Simulation summary

* bare Ir(111) surface, ordered monolayer of the thiol C11H24OS (R-SH → RS* + ½ H2, R = 11-hydroxyundecyl), 3.93 × 10¹⁴ molecules/cm², 1 per cell: BEEF-vdW on rev-vdW-DF2 geometries (remark: this kind of calculation missed its lab check; such changes were mostly too negative) change in work function after coating (Δφ) -2.05 eV
* bare tetragonal SrTiO3(001), SrO-ended, ordered monolayer of the amine C10H6F17N (R-NH2 → RNH2*, R = 1H,1H,2H,2H-perfluorodecyl), 3.3 molecules per nm², 1 per cell: optB88-vdW on rev-vdW-DF2 geometries (remark: this kind of calculation missed its lab check; such changes were mostly too negative) vacuum level shift ΔE_vac on coating, excluding band bending -0.35 eV